First-principles data

cubic Cs₂F₆HgPb (Fm3̄m) | r2SCANh | calculated E_g^dir 4.15 eV | mass density 6.32 g/cc
RhTe6Cl3 (R-3c) | r2SCAN+rVV10 | calculated band gap 1.29 eV
tetragonal Co₅Se₄ (P4mm) | r²SCAN | largest atomic magnetic moment 2.02 μ_B | spontaneous magnetization 0.00 T | absolute DOS spin polarization at E_F 0.0 % | energy by which FM order is favored over the best competing order -9.1 meV per magnetic atom
RbPd4As2 (R-3m) | r²SCAN | formation energy -0.40 eV atom⁻¹
tetragonal GdSbSc (P4/nmm) | r²SCAN | magnetization M 0.15 μ_B/atom
orthorhombic EuMgPd (Pnma) | r²SCAN | calculated band gap 0.00 eV
tetragonal AsAuCaPd₂ (P4/nmm) | r²SCAN | mean atomic volume 19.2 Å³/atom
ZrCoSi (Pnma) | r²SCAN (remark: the magnetic order is undecided) | magnetization M 0.27 μ_B/atom
cubic CdCl₄Cs₂ (Fd3̄m) | PBE | mass density 3.02 g/cc | decomposition energy (negative if stable) 56 meV atom⁻¹ | crystal binding energy relative to isolated atoms 2.76 eV atom⁻¹
orthorhombic Cs₂MnTe₂ (Ibam) | r2SCAN+rVV10 | B_0 18 GPa
Co(OH)F (Pmn21) | r2SCAN+U+rVV10 | formation energy -1.63 eV atom⁻¹
cubic AgLi₂Sb (F4̄3m) | r2SCAN+rVV10 | mass density 5.66 g/cc | decomposition energy (negative if stable) 0 meV atom⁻¹ | crystal binding energy relative to isolated atoms 2.79 eV atom⁻¹
orthorhombic Ca₂FeP₂ (Ibam) | r²SCAN | largest atomic magnetic moment 3.04 μ_B | spontaneous magnetization 0.00 T | energy by which FM order is favored over the best competing order -28 meV per magnetic atom
tetragonal AgCdHf₂ (P4/nmm) | r²SCAN | magnetization M 0.00 μ_B/atom
monoclinic BiBr₆Rb₃ (P2₁/c) | PBE | formation energy -1.40 eV atom⁻¹
cubic GdMgPd₂ (Fm3̄m), compare: mixture | LDA | calculated E_g (LDA) 0.00 eV
Rb2PtSe2 (Cmc21) | r2SCAN+rVV10 | formation energy -1.03 eV atom⁻¹
orthorhombic AsLaO₃ (Pnma) | PBE | mass density 5.75 g/cc | decomposition energy (negative if stable) 53 meV atom⁻¹ | crystal binding energy relative to isolated atoms 5.69 eV atom⁻¹
cubic HfIrK₂O₆ (Fm3̄m) | r²SCAN | largest atomic magnetic moment 0.96 μ_B | spontaneous magnetization 0.00 T | absolute DOS spin polarization at E_F 0.0 % | energy by which FM order is favored over the best competing order -144 meV per magnetic atom
rhombohedral CrF₆Mo (R3̄) | r2SCAN+U | formation energy -2.92 eV atom⁻¹
tetragonal CsTl (I4/mmm) | PBE | mass density 5.30 g/cc | decomposition energy (negative if stable) 15 meV atom⁻¹ | crystal binding energy relative to isolated atoms 1.48 eV atom⁻¹
tetragonal AgCl₆Cs₂Hg (I4/mmm) | r2SCAN+rVV10 | largest atomic magnetic moment 0.28 μ_B | spontaneous magnetization 0.00 T
tetragonal Br₂Ca₂CoO₂ (I4/mmm) | r2SCAN+U+rVV10 | magnetization M 0.00 μ_B/atom
Ti3Te4 (R-3m) | r2SCAN+rVV10 | formation energy -0.79 eV atom⁻¹